{"compound": "a-InGaZnO4 obtained at a quenching rate of 270 K ps⁻¹", "system": "Zn atom (bonded to 4 O; to 5 O without the defect; 3.04 Å from the defect) at an O vacancy holding two H (charge 0; as two H on metals; the missing O was bonded to 1 In, 1 Ga and 2 Zn; nearest metals Ga at 1.9 Å, Zn at 2.1 Å, Zn at 3.1 Å, In at 3.3 Å and In at 3.4 Å)", "method": "r2SCAN meta-GGA", "remark": "not checked against measurements; a learned potential made the glass; includes a lasting rearrangement of the glass; with the core hole its sign may differ", "initial-state contribution to the Zn 1s binding energy shift from the average over Zn atoms in the defect-free film [eV]": -0.01, "initial-state Zn 1s core-level binding energy shift relative to the same atom in the defect-free structure [eV]": 0.34}